Simulation summary

We ran HSE06 on MgRh2NiC in #123 ((110) in-plane biaxial strain of -2.4%) and found that its volume is 12 Å^3/atom.